Computed values

At the WC level, Ni₃Sb in P6₃/mmc shows a density of states within about 0.2 eV of the Fermi energy of 0.787 states/eV per atom.

According to GGA-PBEsol, Rb2AuBr in Cmcm has a cell volume per atom of 38 Å³ per atom.

At the PET-OMat-S+D3(BJ) (machine-learned potential) level, ordered K₀.₅Na₀.₅PbBr₃ in R3 (uniaxial [1-100] strain of +2.4%, laterally clamped) shows an energy difference ΔE with respect to the unstrained lattice of 1.759 meV/atom and a uniaxial tensile stress (negative in compression) of 0.656 GPa.

At the MACE-MPA-0 (machine-learned potential) level, Fe₂Co₃Ge in P-3m1 (-1% [0001] uniaxial strain) shows a lowest ω_opt(Γ) (< 0 if imaginary) of 141.9 cm^-1.

According to r²SCAN+D4, orthorhombic AgAlO₂ (under +3.6% shear between [001] and [010]) has an ε∞ (isotropic average) of 3.862 and a static refractive index n(0) averaged over directions of 1.965.

At the r²SCAN+D4 level, InBi₃Sb₄O₁₂ in P1 shows an electron band mass of 0.89 mₑ.

According to optB88-vdW, IrNiCu in P3m1 (cell parameters taken from CoNiCu) has a density of states within about 0.2 eV of the Fermi energy of 1.114 states/eV per atom, a ⟨vF⟩ of 2.958 10⁵ m/s, a spin polarization near the Fermi level of -13.35 % and a largest single-site spin moment (m_max) of 0.389 Bohr magnetons.

At the GGA-PBEsol level, In2BiSb in P4mm shows a calculated VBM–CBM gap of 0.0 eV.